According to HSE06 on r²SCAN geometries, a Zn atom (with a share of the trapped electrons; neighbours O at 1.96, 1.97 and 1.97 Å; nearest metal In at 2.73 Å; 2.45 Å from the defect) at interstitial H (charge -1; as a hydroxyl; nearest metals Zn at 2.4 Å, Zn at 2.6 Å, In at 2.8 Å, In at 2.8 Å and In at 2.9 Å) in amorphous InGaZnO4 (remark: such values missed their lab check; a learned potential made the glass; it may ionize in a larger cell; metals trap two of the electrons, and in HSE06 such forms are almost never as stable as charge +1) has a quadrupole coupling C_Q of ⁶⁷Zn of -13.3 MHz and a field-gradient asymmetry η of 0.36.